{"formula": "missing O atom near the interface of amorphous Al2O3 with amorphous In3GaZn2O8", "case": "within a-Al2O3, 1.4 Å beyond interface 2, first shell of 3 Al", "xc": "r2SCAN meta-GGA", "remark": "one site in one model; one charge is only metastable; a nearby site is lower; a lower state of another sort isn't counted; includes a wider rearrangement of the stack; a lower structure may be missing; the same calculation in HSE06 missed its lab check", "defect level (+2/0) above EV of a-In3GaZn2O8 [eV]": 2.00}
{"formula": "In-deficient site (V_In) with added H close to the a-HfO2/a-In3GaZn2O8 interface", "case": "3.2 Å from interface 1 on the amorphous In3GaZn2O8 side", "xc": "HSE06 hybrid DFT", "remark": "one site in one model; a metastable level; the glass itself may hold the carrier; this method missed its lab check", "defect level (0/-1) above EV of a-In3GaZn2O8 [eV]": 1.78}